Simulation summary

1. single Zr adatom at a close-packed step of Cu(100): r2SCAN+rVV10 (remark: the adatom is metastable, as it's lower once it enters or rearranges the surface) nearest-neighbour distance to Cu at the foot of the step 2.57 Å, Bader net atomic charge at the bottom of the step 1.28 e, unsigned Hirshfeld atomic spin moment at the foot of the step 0.00 μ_B